Task: estimate the LDA result for the CuZn$_{3}$Ga(010) surface (space group Cmcm, No. 63) (film thickness 17.2 Å).
Answer: work function 4.00 eV

Task: estimate the r2SCAN+SOC result for a 2D slab of HfZrTaS$_{6}$ (space group P312, No. 149) (1 ML).
Answer: work function 5.28 eV

Task: estimate the HSE06 result for the Rh$_{2}$Pt$_{7}$(10$\bar{1}$0) surface (space group P$\bar{3}$1m, No. 162) (film thickness 4.1 Å).
Answer: work function 5.05 eV

Q: What does LDA give for arsenic substituting for selenium (AsSe) (next to 2 Mo and 1 Zr) in a sheet of ZrMoSe$_{4}$ (substitution level 1/24) (remark: doubtful: a missing or small moment may come from starting with too little spin, or none)?
A: The work function is 5.77 eV.

Task: estimate the HSE06 result for the Mg$_{2}$RhAu(110) surface (space group Fm$\bar{3}$m, No. 225) (film thickness 6.7 Å).
Answer: work function 4.23 eV

Q: What does HSE06 give for the (100) surface of Pd5Au2Te (space group I4/mmm) (4.1 Å film)?
A: The work function is 4.85 eV.

Q: What does r2SCAN give for the ScRu$_{2}$P$_{2}$(100) surface (space group I4/mmm, No. 139) (film thickness 4.0 Å)?
A: The work function is 4.66 eV.

Task: estimate the LDA result for the MnAu$_{2}$Ag(100) surface (space group I$\bar{4}$m2, No. 119) (film thickness 4.0 Å).
Answer: work function 4.92 eV

Task: estimate the HSE06 result for the Pd$_{3}$Sb$_{2}$(010) surface (space group Ibam, No. 72) (film thickness 21.7 Å).
Answer: work function 4.56 eV

Task: estimate the r2SCAN result for a (100) film of BaCoNiP2 (about 8 Å thick).
Answer: work function 3.58 eV

Q: What does HSE06 give for the (010) surface of Rh3CuZn2 (space group Cmmm) (12.6 Å film)?
A: The work function is 4.89 eV.

Q: What does optB88-vdW give for the Zr$_{2}$IrPtSi$_{2}$(100) surface (space group Pmn2$_{1}$, No. 31) (film thickness 7.8 Å)?
A: The work function is 4.64 eV.

Q: What does LDA give for the Co$_{2}$AuCu$_{3}$Sn$_{6}$(11$\bar{2}$0) surface (space group P312, No. 149) (film thickness 3.5 Å)?
A: The work function is 4.73 eV.

Q: What does r2SCAN give for the Hf$_{3}$Ir$_{2}$CuAl$_{3}$(10$\bar{1}$0) surface (space group P$\bar{6}$2m, No. 189) (film thickness 18.6 Å)?
A: The work function is 4.16 eV.

Task: estimate the HSE06 result for the NiAl$_{5}$(11$\bar{2}$0) surface (space group P$\bar{3}$m1, No. 164) (film thickness 8.4 Å).
Answer: work function 3.97 eV

Q: What does PBEsol give for the SmCoSb$_{2}$(100) surface (space group P4/nmm, No. 129) (film thickness 8.6 Å)?
A: The work function is 3.72 eV.

Q: What does r2SCAN give for the Fe$_{3}$Ni$_{5}$(11$\bar{2}$0) surface (space group R3m, No. 160) (film thickness 3.7 Å)?
A: The work function is 4.05 eV.

Q: What does r2SCAN+D3(BJ) give for the Zr$_{6}$AlAs$_{2}$(10$\bar{1}$0) surface (space group P$\bar{6}$2m, No. 189) (film thickness 19.0 Å)?
A: The work function is 3.50 eV.

Task: estimate the r2SCAN+D3(BJ) result for P substituting for S (site 3 of 3) in a sheet of Pt2S3Se (1 in 18) (remark: doubtful).
Answer: work function 5.98 eV

Q: What does HSE12+SOC give for a (101) film of Lu2BiO2 (about 7 Å thick (on the ordered crystal's own axes), with La for the outermost Lu) (remark: doubtful)?
A: The work function is 1.77 eV.

Task: estimate the PBEsol result for the Mo$_{2}$GaC(11$\bar{2}$0) surface (space group R3m, No. 160) (film thickness 9.0 Å).
Answer: work function 4.15 eV

Q: What does HSE06 give for the Y$_{3}$AlSe$_{2}$(001) surface (space group Immm, No. 71) (film thickness 12.7 Å) (remark: doubtful)?
A: The work function is 2.68 eV.

Task: estimate the HSE06 result for the NiPt(11$\bar{2}$0) surface (space group P3m1, No. 156) (film thickness 6.7 Å) (remark: doubtful).
Answer: work function 4.67 eV

Task: estimate the HSE03 result for a film, in (110) orientation, of Ti$_{3}$WIr$_{2}$ (slab thickness ca. 9 Å, Miller indices {110} in the underlying cubic lattice, Ni substitution at the outermost Ir positions).
Answer: work function 4.35 eV